Calculated properties

H-terminated Si(111) (one H per surface Si atom), etch step (*Si)SiH(OH)2 + HF(g) → *SiH + SiHF(OH)2(g) (HF breaking the last Si-Si back bond), simulation box with 1.15 nm² in-plane area by r2SCAN+rVV10 (remark: its k-points omit Γ, so the gap may be too wide) → bottom of the slab's unoccupied states relative to vacuum at the end of the step, with any evolved gas removed -3.62 eV
dimerized Si₀.₅Ge₀.₅(100)-(2×1) with all dimer atoms singly capped by hydrogen, etch step (*Ge)(*GeH)(*Si)Si(OH) + H2O(g) + H2O(g) → (*Ge)(*GeH)Si(OH)2 + *SiH + H2O(g) (H2O breaking the Si-Si back bond, with a second H2O as the proton's relay), silicon atom with starting bonds of 1.66 Å to oxygen, 2.36 Å to silicon and 2.41 and 2.47 Å to germanium, losing the 2.36 Å bond, 1.22 nm² simulation cell by HSE06-D3(BJ)//r2SCAN+rVV10 (remark: its k-points omit Γ, so the gap may be too wide; one random arrangement of the alloy) → bottom of the slab's unoccupied states relative to vacuum at the end of the step, with any evolved gas removed -3.03 eV